Within AM05, Na2PdO3 in C2/m is found to have a computed largest energy gap near the Fermi level of 1.068 eV and a computed occupied-unoccupied gap of 1.068 eV.
As on the S site in AgHgSBr in Pmma, no. 51 (sublattice concentration 1/8) was studied in HSE06, where its computed largest energy gap near the Fermi level equals 1.603 eV and its computed occupied-unoccupied gap equals 0.000 eV.
Lu on the Ca site in strontium calcium germanide SrCaGe in F-43m, no. 216 (sublattice concentration 1/8) was studied in SCAN (remark: doubtful: the moment doesn't fit the electron count, so bands are partly filled on this k-mesh), where its computed largest energy gap near the Fermi level equals 0.419 eV and its computed occupied-unoccupied gap equals 0.000 eV.
Within HSE06, Cl on the S site (site 2 of 5) in Pb₄Cd₃S₅Te₂ in Cm, no. 8 (20% Cl-doped) is found to have a computed largest energy gap near the Fermi level of 1.091 eV and a computed occupied-unoccupied gap of 0.000 eV.
Zr₂N₂O in I4/mmm, no. 139 was studied in HSE06, where its computed largest energy gap near the Fermi level equals 2.710 eV and its computed occupied-unoccupied gap equals 2.710 eV.
Cd₃HgS₃Te in Pmm2, no. 25 was studied in r2SCAN+D3(BJ)-ATM, where its computed largest energy gap near the Fermi level equals 0.475 eV and its computed occupied-unoccupied gap equals 0.475 eV.
Sn on the Ge site in GeSi₄ in I4₁/amd, no. 141 (sublattice concentration 1/10) was studied in GFN1-xTB (tight binding), where its computed largest energy gap near the Fermi level equals 0.357 eV and its computed occupied-unoccupied gap equals 0.357 eV. Measurements on Si0.8Ge0.2 (alloy, amorphous) find an optical gap of 1.62 eV (film, hydrogenated (a-Si1-xGex:H), glow discharge).
Mo substituting for Pt (site 3 of 3) in PtS in P42/m (1 in 16) was studied in HSE06 (remark: doubtful), where its computed largest energy gap near the Fermi level equals 0.531 eV. Experimentally, undoped PtS (tetragonal, B17, P42/mmc) has an optical gap of 0.8 eV (polycrystal).
Within r2SCAN, neutral interstitial F in Cd₆SSe₂Te₃ in C222, no. 21 (24-atom host supercell) is found to have a computed largest energy gap near the Fermi level of 1.125 eV and a computed occupied-unoccupied gap of 0.000 eV.
GeSi₁₅ in Amm2, no. 38 was studied in GFN1-xTB (tight binding), where its computed largest energy gap near the Fermi level equals 0.448 eV and its computed occupied-unoccupied gap equals 0.448 eV.
Within DD-RSH-CAM, Cd₂SSe in Pmm2, no. 25 is found to have a computed largest energy gap near the Fermi level of 1.812 eV and a computed occupied-unoccupied gap of 1.812 eV.
Within DD-RSH-CAM, Sc2Zn2O5 in P-3m1 is found to have a computed largest energy gap near the Fermi level of 5.653 eV and a computed occupied-unoccupied gap of 5.653 eV.